r2SCAN run on Al2SrSi2O8 (C2/c) finished: calculated minimum vertical gap between the valence and conduction bands = 5.43 eV, calculated E_gap with SO coupling = 5.42 eV
HSE06 run on LiScS2 (R-3m) finished: calculated minimum vertical gap between the valence and conduction bands = 3.65 eV
HSE06 run on Li2SnSiS4 (I-42m) finished: calculated minimum vertical gap between the valence and conduction bands = 2.58 eV, calculated E_gap with SO coupling = 2.35 eV
r²SCANh run on ZrBiO4 (P-1) finished: calculated minimum vertical gap between the valence and conduction bands = 2.27 eV, calculated E_gap with SO coupling = 2.27 eV, mass per unit volume = 7.66 g/cm^3
HSE06 run on ordered Ga0.2Al0.8Sb (Imm2) finished: calculated minimum vertical gap between the valence and conduction bands = 1.85 eV [experiment: Ga0.2Al0.8Sb (alloy, F-43m): band gap = 1.49 eV (300 K, cast ingot, p-type 8.6e17 to 2.8e18 cm-3, optical)]
HSE06 run on Ti2CaBaO6 (Amm2) finished: calculated minimum vertical gap between the valence and conduction bands = 4.52 eV, mass per unit volume = 4.80 g/cm^3, decomposition energy (negative if stable) = 22 meV/atom
r2SCAN run on Hf3Pb4TeO13 (R3m) finished: calculated minimum vertical gap between the valence and conduction bands = 2.37 eV
HSE06 run on BaSiO3 (I41/a) finished: calculated minimum vertical gap between the valence and conduction bands = 4.19 eV, mass per unit volume = 5.10 g/cm^3, decomposition energy (negative if stable) = 361 meV/atom [experiment: BaSiO3 (monoclinic): density = 4.4 g/cm³]
HSE06 run on InLuO3 (P63cm) finished: calculated minimum vertical gap between the valence and conduction bands = 3.56 eV, calculated E_gap with SO coupling = 3.33 eV
HSE06 run on CdCaF4 (I41/amd) finished: calculated minimum vertical gap between the valence and conduction bands = 6.63 eV
r2SCAN run on CdAl4As4S (R3m) finished: calculated minimum vertical gap between the valence and conduction bands = 2.05 eV
HSE06 run on Zn2CaP2 (P-3m1) finished: calculated minimum vertical gap between the valence and conduction bands = 1.97 eV